With MACE-MPA-0 (machine-learned potential), we obtain for Mn2CoPdNi4 in Pmmm a lowest q = 0 optical phonon frequency ν_opt (minus sign if imaginary) of 121.4 cm-1. With PET-MAD-S 1.6 (machine-learned potential), we obtain for tetragonal CuO (copper monoxide) in P42/mmc (-2% strain applied along the [110] axis) a lowest q = 0 optical phonon frequency ν_opt (minus sign if imaginary) of 169.7 cm-1. Calculations on hexagonal BaSi2 (barium silicide) in P6/mmm with r2SCAN+D3(BJ) yield a lowest q = 0 optical phonon frequency ν_opt (minus sign if imaginary) of -85.60 cm-1. Calculations on Sb2Ga2PAs3 in Pm with PET-OMat-S (machine-learned potential) yield a lowest q = 0 optical phonon frequency ν_opt (minus sign if imaginary) of 41.05 cm-1. With MACE-MPA-0 (machine-learned potential), we obtain for rhombohedral ZrWC2 in R-3m a lowest q = 0 optical phonon frequency ν_opt (minus sign if imaginary) of 78.41 cm-1. With PET-OMAD-S (machine-learned potential), we obtain for tetragonal Cs2GeBrI5 in I4mm (same cell size and shape as Cs2SnBrI5) a lowest q = 0 optical phonon frequency ν_opt (minus sign if imaginary) of 13.46 cm-1. Calculations on hexagonal ZrN (zirconium(III) nitride) in P63/mmc with r2SCAN yield a lowest q = 0 optical phonon frequency ν_opt (minus sign if imaginary) of 174.4 cm-1. Calculations on hexagonal ReSTe in P-6m2 with PBE+D3(BJ) yield a lowest q = 0 optical phonon frequency ν_opt (minus sign if imaginary) of 29.39 cm-1. When unstrained ZrO2 (phase not stated) is measured, the electronic permittivity is 4.8 (from refractive index squared) and the refractive index is 2.13. With PBE, we obtain for rutile-type ZrO2 in P42/mnm (+2.4% biaxial strain in the (100) plane) a lowest q = 0 optical phonon frequency ν_opt (minus sign if imaginary) of 104.7 cm-1, a mean electronic dielectric constant ε∞ of 5.161 and a directionally averaged long-wavelength refractive index of 2.272. Calculations on BaHfN2 in R3m (-2.4% biaxial strain in the (0001) plane) with PBEsol yield a lowest q = 0 optical phonon frequency ν_opt (minus sign if imaginary) of 62.85 cm-1 and a mean electronic dielectric constant ε∞ of 7.327. With LDA, we obtain for trigonal ordered MoS1.5Se0.5 in P3m1 (applied [11-20]–[0001] shear of +3.6%) a lowest q = 0 optical phonon frequency ν_opt (minus sign if imaginary) of 33.13 cm-1. Calculations on TiGeO4 in Cmmm (+1.6% biaxial strain in the (001) plane) with PBE (remark: doubtful) yield a lowest q = 0 optical phonon frequency ν_opt (minus sign if imaginary) of -36.20 cm-1, a mean electronic dielectric constant ε∞ of 6.041 and a directionally averaged long-wavelength refractive index of 2.458. With PET-OMAD-S (machine-learned potential), we obtain for trigonal ordered Sn0.25Si0.75 in P3m1 (uniaxial ε_[11-20] = +1.6%, ε⊥ = 0) a lowest q = 0 optical phonon frequency ν_opt (minus sign if imaginary) of 66.29 cm-1. Calculations on orthorhombic ordered Ta0.4Nb0.6C in Amm2 with PET-OMAD-S (machine-learned potential) yield a lowest q = 0 optical phonon frequency ν_opt (minus sign if imaginary) of 83.65 cm-1. Calculations on wurtzite zinc monoxide (uniaxial ε_[1-100] = +1.6%, ε⊥ = 0) with PBE yield a lowest q = 0 optical phonon frequency ν_opt (minus sign if imaginary) of 92.10 cm-1. Calculations on a sheet of Bi2Se3 with PBEsol yield a lowest q = 0 optical phonon frequency ν_opt (minus sign if imaginary) of 40.75 cm-1.